Simulation summary

HF + Si(NH2)2(SiH3)(NHSiH3) → SiH3(NH2) + SiF(NH2)2(SiH3) (in water), undissociated solutes at 1 mol L⁻¹ in pure water, no explicit solvent molecules by DLPNO-CCSD(T)/CBS//B3LYP-D4 plus ωB97M-V/SMD solvation (remark: checked against only a few measurements; the continuum hydrates HF too weakly) => Gibbs energy of reaction at 25 °C -79.5 kJ/mol